Simulation summary

formula; symmetry; theory; G_VRH [GPa]; E_VRH [GPa]; stiffness matrix element C11 [GPa]; stiffness matrix element C12 [GPa]; stiffness matrix element C13 [GPa]; stiffness matrix element C33 [GPa]
RuIn3; P4_2/mnm, no. 136; SevenNet-0 (machine-learned potential); 15.21; 42.61; 99.82; 70.01; 60.95; 75.60